When Ir₃RuTe₈ in R3̄ is calculated with PBEsol+DMFT, the largest paramagnetic-state d-shell local moment at long times is 0.133 μB, the maximum equal-time d-shell moment is 1.310 μB and the quasiparticle mass enhancement is 1.026.
We ran DFT-PBEsol on ordered Mo₂Si₀.₅Ge₀.₅ in Pmc2₁ and found that its formation energy is -0.1 eV/atom.
When NbCu3 in Fm-3m is calculated with DFT-PBEsol, the formation energy is 0.1 eV/atom.
When Zr₃Ir in Pm3̄n (in the Nb₃Ir lattice) is calculated with DFT-r2SCAN, the density of states within about 0.2 eV of the Fermi energy is 0.977 states/eV per atom.
We ran DFT-PBEsol on BaAuPdGe₂ in I4̄m2 and found that its formation energy is -0.6 eV/atom.
We ran DFT-HSE06 on MgZn₂Te₃ in Cc and found that its computed bandgap is 2.5 eV.
When Kr in Fm-3m (+3% biaxial strain in the (111) plane) is calculated with r2SCAN+D3(BJ), the mean atomic volume is 48 Å3/atom.
When CrSCl in P3m1 (at 4 GPa) is calculated with SCAN0, the maximum site-projected spin moment is 3.084 μB.
We ran DFT-PBEsol on Pb₃SnTeSSe₂ in C2/m and found that its formation energy is -0.4 eV/atom.
When Mn2CoS2O4 in Cm (+1.6% uniaxial strain along [010]) is calculated with DFT (LDA), the density of states within about 0.2 eV of the Fermi energy is 0.420 states/eV per atom, the spin polarization near EF is 72.35 % and the maximum site-projected spin moment is 2.675 μB.
We ran DFT-PBEsol on PdS₅ in C2/m (remark: doubtful: the gap is so narrow that the bands may be inverted) and found that its orientationally averaged effective hole mass (harmonic average) is 0.200 mₑ.
As measured, CsVCl3 (P63/mmc) has a = 7.23, c = 6.03 Å (hexagonal, CsNiCl3 type). We ran DFT-r2SCAN on hexagonal perovskite cesium vanadium trichloride and found that its lattice parameter along the a axis is 7.253 Å, its cell parameter along the c axis is 6.193 Å, its volumetric mass density is 3.416 g/cm^3 and its mean nearest-neighbor separation is 2.723 Å.